| formula | space group | case | functional | result |
|---|---|---|---|---|
| Sc2FeIn | P4/mmm | - | GGA-PBEsol | R(589 nm) 52.23 %; refractive index at 589 nm 3.639; imaginary part of the refractive index at 589 nm 2.992; refractive index at 193 nm 0.906; imaginary part of the refractive index at 193 nm 2.097 |
| ZnIn2SnSb4 | Amm2, #38 | - | GGA-PBEsol | R(589 nm) 41.05 %; refractive index at 589 nm 4.076; imaginary part of the refractive index at 589 nm 1.375; refractive index at 193 nm 0.738; imaginary part of the refractive index at 193 nm 2.043 |
| BiInO3 | Pna21, #33 | - | HSE06+BSE | R(589 nm) 19.73 %; refractive index at 589 nm 2.598 |
| AgGaO2 | Pna21, #33 | shear strain of +5.4% between the [001] and [010] directions | GGA-PBEsol | R(589 nm) 15.77 %; refractive index at 589 nm 2.230; imaginary part of the refractive index at 589 nm 0.396; refractive index at 193 nm 1.919; imaginary part of the refractive index at 193 nm 0.734 |
| NbW4Mo5 | P4/mmm, #123 | - | LAK | R(589 nm) 54.04 %; refractive index at 589 nm 3.503; imaginary part of the refractive index at 589 nm 3.196; refractive index at 193 nm 1.159; imaginary part of the refractive index at 193 nm 3.481 |
| AuAg2Te2 | C2/m, #12 | (010) biaxial strain, ε∥ = +2.4%, ε⊥ = 0 | mBEEF | R(589 nm) 48.06 %; refractive index at 589 nm 3.032; imaginary part of the refractive index at 589 nm 2.663; refractive index at 193 nm 1.260; imaginary part of the refractive index at 193 nm 1.706 |
| In3Al3PSb5 | Pmm2, #25 | constrained to the In3Ga3PSb5 lattice | r²SCAN | R(589 nm) 65.75 %; refractive index at 589 nm 3.534; imaginary part of the refractive index at 589 nm 4.552; imaginary part of the refractive index at 193 nm 2.300 |
| Pb2SnTiO6 | P4/mmm, #123 | - | G0W0+BSE | R(589 nm) 19.33 %; refractive index at 589 nm 2.570 |
| Hf2S2SeTe | P21/m, #11 | constrained to the Pt2S2SeTe lattice | GGA-PBEsol | R(589 nm) 42.83 %; refractive index at 589 nm 3.587; imaginary part of the refractive index at 589 nm 2.014; refractive index at 193 nm 1.963; imaginary part of the refractive index at 193 nm 2.181 |
| V7Ru | I4/mmm, #139 | - | TASK | R(589 nm) 61.10 %; refractive index at 589 nm 3.717; imaginary part of the refractive index at 589 nm 3.996; refractive index at 193 nm 0.770; imaginary part of the refractive index at 193 nm 2.734 |
| HfNbGe2 | P-6m2 | at 5 GPa | GGA-PBEsol | R(589 nm) 41.67 %; refractive index at 589 nm 3.291; refractive index at 193 nm 1.844; imaginary part of the refractive index at 193 nm 1.840 |
| Ti2VSi2 | P4/mbm, #127 | constrained to the Hf2VSi2 lattice | GGA-PBEsol | R(589 nm) 53.16 %; refractive index at 589 nm 3.335; imaginary part of the refractive index at 589 nm 3.112; refractive index at 193 nm 1.717; imaginary part of the refractive index at 193 nm 2.679 |